Simulation summary

CoCp(CO)2 adsorbed on α-cristobalite SiO2(101) with 4.9 single silanols per nm², coverage 0.61 per nm², intact by r2SCAN+rVV10 => deformation energy of the surface 0.21 eV, deformation energy of the adsorbate 0.01 eV, interaction energy of the deformed adsorbate and surface -1.03 eV, nonlocal dispersion term of the adsorption energy -0.34 eV
1,3-dimethylimidazol-2-ylidene adsorbed on Si(100)-(2×1), with one OH and one H on each dimer, and every OH on the same side of the row, coverage 0.85 per nm², intact by r2SCAN+rVV10 (remark: at best metastable, as a reacted form is lower in r2SCAN+rVV10) => deformation energy of the surface 0.32 eV, deformation energy of the adsorbate 0.03 eV, interaction energy of the deformed adsorbate and surface -1.35 eV, nonlocal dispersion term of the adsorption energy -0.24 eV
H2Se adsorbed on the fluorinated m-HfO2(-111) surface with a surface F density of 18.3 nm⁻², undissociated, 0.76 molecules/nm² by r2SCAN+rVV10 (remark: the surface is metastable, as it has a lower form; a bond of the surface opens) => deformation energy of the surface 0.39 eV, deformation energy of the adsorbate 0.00 eV, interaction energy of the deformed adsorbate and surface -1.02 eV, nonlocal dispersion term of the adsorption energy -0.22 eV, zero-point energy change on adsorption 0.09 eV, highest harmonic wavenumber of the adsorbate 2434 cm-1
Zr(NMe2)4 adsorbed on amorphous Al2O3 with 7.2 OH per nm², undissociated, 0.45 molecules/nm² by r2SCAN+rVV10 (remark: one small patch, and a learned potential made the glass; the surface is metastable, as it has a lower form; at best metastable, as a reacted form is lower in r2SCAN+rVV10) => deformation energy of the surface 1.02 eV, deformation energy of the adsorbate 1.24 eV, interaction energy of the deformed adsorbate and surface -4.38 eV, nonlocal dispersion term of the adsorption energy -0.82 eV